DFT results

formula, space group, functional, result
CSnTi3, Pm-3m, HSE, density of states within about 0.2 eV of the Fermi level 0.498 states/eV per atom
Sc3SnN2, P63/mmc, r²SCAN+D3(BJ), volume 14.8 Å³ per atom
O4Rb2Te, I4/mmm, r²SCAN, volume 16.1 Å³ per atom
O6Pb2ScV, P4/mmm, TPSS, density of states within about 0.2 eV of the Fermi level 0.058 states/eV per atom